Calculated properties

V2N (P-31m), Hf solute, rich limits from the elemental reference phases or the onset of spontaneous vacancy formation, neglecting secondary compound phases by optB86b-vdW on r²SCAN geometries (remark: the same calculation in r2SCAN missed its lab check) -> equilibrium activation energy of diffusion by V vacancies, from its most stable site (V-rich) 5.22 eV, equilibrium activation energy of diffusion by V vacancies, from its most stable site (N-rich) 3.57 eV